Formula	Case	Functional	Length of the shortest hafnium–oxygen bond [Å]	Largest bond length d(Hf–O) [Å]	Hafnium–oxygen bond distance to the adsorbate [Å]
clean m-HfO2(-111)	surface Hf atom (bonded to 6 O, and to O of the adsorbate; 1.3 Å below the adsorbate-free surface's top heavy atom) beside intact adsorbed AlMe2(OiPr), coverage 0.76 per nm²	r2SCAN+rVV10	2.09	2.24	2.18